Q: What does BEEF-vdW give for CsErSe3Zn (space group Cmcm)?
A: The heat of formation is -1.44 eV atom⁻¹.